Computed values

Formula  Space group  Case  Method  Result
Zr₅Ru  P4/mmm, No. 123  -  r2SCAN+rVV10  net magnetic moment 0.00 μB/atom
Rb₂HgSe₂  Pbam, No. 55  -  HSE06  calculated least direct gap 2.71 eV
ThPtGe  F4̄3m, No. 216  -  HSE06 with spin-orbit coupling  band gap by HSE06 with spin-orbit coupling 0.18 eV; inversion energy by HSE06 (negative if inverted) -0.93 eV
Pt₂InSb  Pmma, No. 51  -  r²SCAN  formation energy -0.58 eV/atom
LaAc₃Sb₂  P4̄m2, No. 115  -  r²SCAN  volume 37.1 Å³/atom
Br₃Cl  Pmmn, No. 59  -  r2SCAN+rVV10  highest vibration at the zone centre, without the longitudinal shift 245 cm⁻¹; strongest Raman line between 150 and 450 cm⁻¹ 180 cm⁻¹; scattering efficiency of the strongest Raman line between 150 and 450 cm⁻¹ 4292.0 10⁻⁹ per cm and steradian; scattering efficiency of all the Raman lines between 150 and 450 cm⁻¹, longitudinal ones aside 5948.1 10⁻⁹ per cm and steradian; share of the strongest Raman line between 150 and 450 cm⁻¹ in the spectrum's area 66 %
CaNbO3(OH)  P21  -  DD-r2SCANH with spin-orbit coupling  calculated band gap 5.61 eV
SrH₂  Fm3̄m, No. 225  temperature: 300, carriers: holes, doping: 19  strained cells' stresses (r2SCAN+rVV10)  longitudinal modulus, as AMSET was given it 74 GPa